{"formula": "Al vacancy near the Si3N4/Al0.25Ga0.75N interface, polar faces of Al0.25Ga0.75N", "case": "5.8 Å into the Al0.25Ga0.75N from interface 1, the metal face, (0001), of Al0.25Ga0.75N against Si3N4, at a site bonded to 4 N, Fermi level at the VBM of Al0.25Ga0.75N, against fcc Al", "xc": "HISS", "remark": "one site in one model; a hybrid's energy for a metal is a doubtful reference; not checked against measurements", "formation energy, charge state 0 [eV]": 10.09, "formation energy, charge state -1 [eV]": 11.87, "formation energy, charge state -2 [eV]": 14.22, "formation energy, charge state -3 [eV]": 17.07}
{"formula": "pristine α-Al2O3(0001)", "case": "ordered monolayer of the carboxylic acid C12H25NO2 (R-COOH → RCOO* + H*, R = 11-aminoundecyl, H* on a surface anion), 3.41 molecules per nm², 2 per cell", "xc": "r2SCAN+rVV10 on rev-vdW-DF2 geometries", "remark": "this kind of calculation missed its lab check; such changes were mostly too negative", "change in work function after coating, taken as the vacuum-level step with band bending neglected [eV]": -1.38}